{"compound": "H interstitial near the interface between HfO2/SiO2 and Si0.75Ge0.25(001) strained to Si", "system": "0.6 Å into the amorphous SiO2 from interface 4, the lower (001) face of Si0.75Ge0.25 against SiO2, bonded to 2 Si at charge +1, bonded to 1 Si at charge -1", "method": "HISS", "remark": "one site in one model; a metastable level in HSE06; its depth differs with its charge; the same calculation in HSE06 missed its lab check", "transition level above valence band of Si0.75Ge0.25 (+1/-1) [eV]": 0.65}